Simulation summary

Formula  System  Theory  Remark  Energy relative to bulk rutile (P42/mnm) [meV per cation]
freestanding rutile-type TiO2 (P42/mnm) nanosheet with (001) faces and a thickness of 9 cation layers  clean surface  PBEsol on r2SCAN+rVV10 geometries  not checked against measurements; these methods wrongly put other TiO2 phases below rutile  431.3